o-ZrO2 (Pca2_1) anion-doped with Se on 3.12% of the anion sublattice (polar–spacer layer exchange pathway, uniform ferroelectric switching in a Zr32O62Se2 supercell at zero stress) was studied in r2SCAN (remark: the same calculation in r2SCAN+rVV10 missed its lab check; real films switch at far lower fields), where its intrinsic coercive field from the path's steepest slope (forward) equals 11.8 MV/cm and its intrinsic coercive field from the path's steepest slope (backward) equals 7.9 MV/cm.